Computed values

## ordered Ge0.5Si0.5O2 (#18), neutral Si-site vacancy (V_Si), relative to the pure elements, supercell of 24 atoms
PBE results
formation enthalpy: 12.94 eV

## ordered Ta0.5Nb0.5Al3 (#12), Ge incorporated on the Al sublattice (Ge_Al) (next to 8 Al, 2 Nb and 2 Ta), 8.33% Ge doping
LAK results
DOS near EF (about ±0.4 eV): 0.224 states/eV per atom

## PtSnNbS6 (#8), ultrathin sheet, 2-layer-thick film
PBE+D3(BJ) results
DOS near EF (about ±0.2 eV): 0.360 states/eV per atom

## Ge3C (#156)
r2SCAN results
DOS near EF (about ±0.4 eV): 0.115 states/eV per atom

## ordered Ge1.5Si1.5N4 (#9), Sb incorporated on the Ge sublattice (Sb_Ge) (site 1 of 3), site fraction 1/6
LDA results
total magnetization of the cell: 0.945 Bohr magnetons
max. atomic spin moment ms: 0.412 Bohr magnetons

## hexagonal cadmium(II) telluride, neutral Te-site vacancy (V_Te), tellurium-rich, 36 atoms/cell
SevenNet-l3i5+D3(BJ) (machine-learned potential) results
formation enthalpy: 2.43 eV

## SnRbCsI6 (#216)
LDA results
volume: 40.3 Å³ per atom

## Si5C3SnGe (Cm)
r2SCAN results
E_f: 0.25 eV/atom

## (010)-oriented ordered Na0.5Li0.5O4Cl surface (#38), 3.4 Å thick film
PBE results
ionization potential: 7.42 eV

## Pb2LaNbS3O3 (Pmm2)
MACE-MPA-0 (machine-learned potential) results
frequency of the highest optical mode at Γ in the computed cell: 865.9 cm^-1

## FeB-type TiSi (Pnma), (001) surface, 7.5 Å film
PBE results
surface energy σ: 2.43 J m-2

## (100)-oriented Hf4CN2 surface (#139), 11.2 Å thick film
PET-OMat-S (machine-learned potential) results
surface energy σ: 1.57 J m-2

## CuCo3 (#187)
PBE results
stiffness matrix element C13: 99.32 GPa
stiffness matrix element C33: 323.4 GPa
stiffness matrix element C44: 65.53 GPa
max. atomic spin moment ms: 1.627 Bohr magnetons

## (100)-oriented ordered Sn0.6Ge0.4 surface (#127), 4.0 Å thick film
r2SCAN results
work function Φ: 4.60 eV

## HfTiGe2 (Amm2)
PBE results
DOS near EF (about ±0.4 eV): 0.534 states/eV per atom

## (100)-oriented NiPtSi2 surface (#31), 5.2 Å thick film
PBEsol results
remark: doubtful: it includes the strain energy of another functional's geometry
surface energy σ: 2.04 J m-2